DFT results

r²SCAN run on amorphous-phase InGaZnO4, O atom (bonded to 1 In, 1 Ga and 1 Zn; 2.48 Å from the defect) at interstitial H (charge -1; as H on metal; nearest metals Zn at 1.6 Å, Zn at 1.7 Å, Zn at 3.0 Å, Ga at 3.1 Å and Zn at 3.2 Å) (remark: such values missed their lab check; a learned potential made the glass; usually not the lowest form at this charge) finished: electric quadrupole coupling constant C_Q of the O-17 nucleus = 3.96 MHz, asymmetry ηQ of the quadrupole coupling tensor = 0.67